Formula; Case; Functional; Remark; Mean length of the stretching bonds [Å]
low-cristobalite SiO2(101) (single-silanol coverage: 4.9 nm⁻²); band of the Hf-Cl stretch of Cl bonded to Hf (one mode per cell) at the reacting site after the step O-HfCl3* + H → O-HfCl2* + HCl (earlier: HfCl4 binds at O-H and loses Cl as HCl), simulation cell of 1.6 nm²; DFT-PBEsol; the product may have lower forms; 2.388
β-Si3N4(0001) covered with NH2 (6.0 nm⁻²) and NH (6.0 nm⁻²); band of the antisymmetric Si-N stretch of N bonded to Hf and two Si (one mode per cell) at the reacting site after the step N-H* + N-Hf(NH2)3* → (N)2Hf(NH2)2* + NH3 (earlier: HfCl4 binds at N-H and loses Cl as HCl, then NH3 replaces the grafted group's Cl with NH2, releasing HCl (three times)), simulation cell of 1.5 nm²; rev-vdW-DF2; the product may have lower forms; 1.684